Simulation summary

1. Ga3 Ge2 Sc3 Zn1 in P-62m: HSE06 density of states within about 0.2 eV of the Fermi level 0.316 states/eV per atom
2. CsNaSb in I4/mmm, (100) surface, 10.9 Å film: optPBE-vdW density of states within about 0.2 eV of the Fermi level 0.739 states/eV per atom
3. Fe3 Ru1 Ta2 in P6_3/mmc, (10-10) slab, 8.2 Å thick: PBEsol density of states within about 0.2 eV of the Fermi level 1.285 states/eV per atom, spin polarisation near the Fermi level -23.74 %, largest spin moment on one atom 2.192 μB
4. Ga1 Mg3 in Pm-3m: PBEsol+D3(BJ) density of states within about 0.2 eV of the Fermi level 0.388 states/eV per atom, mean Fermi velocity 10.38 10⁵ m/s
5. VPd2Cu in P4/mmm: PBEsol density of states within about 0.2 eV of the Fermi level 0.879 states/eV per atom, shear modulus (Hill average) 82.02 GPa, Young's modulus (Hill average) 216.5 GPa, elastic constant C11 324.1 GPa, elastic constant C12 120.7 GPa, elastic constant C13 161.5 GPa
6. Ca1 La4 N4 in I4/m, (001) slab, 7.9 Å thick: SG4 density of states within about 0.2 eV of the Fermi level 0.678 states/eV per atom
7. Ti5In4Ga in P4/mmm, (110) surface, 8.3 Å film: r²SCAN density of states within about 0.2 eV of the Fermi level 1.098 states/eV per atom
8. Ni1 Sb1 Sn1 in R-3m, (0001) slab, 7.0 Å thick: PBEsol density of states within about 0.2 eV of the Fermi level 0.670 states/eV per atom
9. Ca1 Ge2 La1 Ni4 in P-6m2, (11-20) slab, 8.1 Å thick: HSEsol (remark: doubtful) density of states within about 0.2 eV of the Fermi level 0.526 states/eV per atom
10. Ag1 Al1 Sr2 in P2_1/m: TM density of states within about 0.2 eV of the Fermi level 0.695 states/eV per atom
11. In2 N1 Ni6 in Fm-3m, (111) slab, 8.7 Å thick: r²SCAN density of states within about 0.2 eV of the Fermi level 0.700 states/eV per atom
12. Al1 Au2 in I4_1/amd, (001) slab, 22.8 Å thick: LDA density of states within about 0.2 eV of the Fermi level 0.317 states/eV per atom
13. Nb2ZnAl3 in P63/mmc, (10-10) surface, 4.4 Å film: HSE06 density of states within about 0.2 eV of the Fermi level 0.817 states/eV per atom
14. B1 Rh6 Ti2 in Fm-3m, (111) slab, 9.0 Å thick: r²SCAN density of states within about 0.2 eV of the Fermi level 0.938 states/eV per atom
15. S1 Sc6 Se5 in C2/m, (010) slab, 11.4 Å thick: PBEsol density of states within about 0.2 eV of the Fermi level 0.378 states/eV per atom
16. Sb1 Sc2 in P4/nmm, (101) slab, 3.7 Å thick: HISS+SOC density of states within about 0.2 eV of the Fermi level 0.889 states/eV per atom
17. Fe1 Ga5 Ru4 in P4/mmm: PBEsol density of states within about 0.2 eV of the Fermi level 0.908 states/eV per atom, spin polarisation near the Fermi level -17.31 %, largest spin moment on one atom 1.251 μB
18. Mo1 Se3 Sn1 Te1 in Pm: rev-vdW-DF2 density of states within about 0.2 eV of the Fermi level 0.548 states/eV per atom
19. Cu2 Sn3 in P6_3/mmc, (0001) slab, 18.8 Å thick: HSE06 density of states within about 0.2 eV of the Fermi level 0.292 states/eV per atom
20. Al3 Ru2 Zn1 in P4/mmm, (101) slab, 8.7 Å thick: HSE06 density of states within about 0.2 eV of the Fermi level 0.289 states/eV per atom
21. Al2 Ga1 Hf3 Ni1 Pd2 in Amm2: HISS density of states within about 0.2 eV of the Fermi level 0.197 states/eV per atom
22. TmCo2B2C in I4/mmm, (100) surface, 3.5 Å film: r²SCAN density of states within about 0.2 eV of the Fermi level 0.759 states/eV per atom, spin polarisation near the Fermi level -65.37 %, largest spin moment on one atom 1.552 μB
23. Tl3 Yb1 in Pm-3m: HSE06 density of states within about 0.2 eV of the Fermi level 0.444 states/eV per atom, mean Fermi velocity 11.24 10⁵ m/s
24. La3 Pd2 Sn4 in C2/m, (010) slab, 7.0 Å thick: r2SCAN+SOC density of states within about 0.2 eV of the Fermi level 0.889 states/eV per atom